DFT results

Q: What does r²SCAN+rVV10 with HSE06 band edges give for 1L-MoSTe/1L-W0.25Mo0.75Se2 (remark: this method failed a lab check: barrier for holes)?
A: The hole barrier from the lower sheet into the upper is -0.689 eV.

Task: estimate the r²SCAN+rVV10 with HSE06 band edges result for 1L-WSi2N4/1L-WSTe (remark: this method failed a lab check: barrier for holes).
Answer: hole barrier from the lower sheet into the upper 1.13 eV

Q: What does r²SCAN+rVV10 with HSE06 band edges give for Mo0.25W0.75S2 on HfS2 (remark: this method failed a lab check: barrier for holes)?
A: The hole barrier from the lower sheet into the upper is -0.893 eV.

Task: estimate the r²SCAN+rVV10 with HSE06 band edges result for WSe2 on WSSe (remark: this method failed a lab check: barrier for holes).
Answer: hole barrier from the lower sheet into the upper 0.0115 eV

Task: estimate the r²SCAN+rVV10 with HSE06 band edges result for 1L-platinum disulfide/1L-HfSeS (remark: this method failed a lab check: barrier for holes).
Answer: hole barrier from the lower sheet into the upper 0.756 eV

Q: What does r²SCAN+rVV10 with HSE06 band edges give for 1L-arsenene/1L-platinum ditelluride (remark: this method failed a lab check: barrier for holes)?
A: The hole barrier from the lower sheet into the upper is 1.17 eV.

Q: What does r²SCAN+rVV10 with HSE06 band edges give for 1L-molybdenum disulfide/1L-tin diselenide (remark: this method failed a lab check: barrier for holes)?
A: The hole barrier from the lower sheet into the upper is -0.272 eV.

Q: What does r²SCAN+rVV10 with HSE06 band edges give for 1L-zirconium diselenide/1L-molybdenum ditelluride (remark: this method failed a lab check: barrier for holes)?
A: The hole barrier from the lower sheet into the upper is 0.768 eV.